Computed values

[r²SCAN on r²SCAN+rVV10 geometries] Ru(0001) with 1 ML of H in fcc sites, surface Ru atom (bonded to H and 9 Ru, and to O of the adsorbate; level with the adsorbate-free surface's top heavy atom) beside intact adsorbed O3, surface coverage 0.99 nm⁻² (remark: at best metastable, as a reacted form is lower; a bond of the surface opens): net Bader charge of the ruthenium atom in the ground state = 0.35 e, Bader charge on Ru in the core-hole state, including the charge of the hole = 0.02 e